1. MgHf2O5 (Cmcm): PET-OMat-S+D3(BJ) (machine-learned potential) polycrystalline shear modulus in the Voigt-Reuss-Hill approximation 63.58 GPa, isotropic Young's modulus in the Voigt–Reuss–Hill (VRH) scheme 167.9 GPa, VRH Poisson's ratio 0.321, polycrystalline longitudinal sound velocity 5.770 km s⁻¹, S-wave velocity of the polycrystalline material 2.965 km s⁻¹, Debye temperature ΘD from the average sound velocity 417.9 K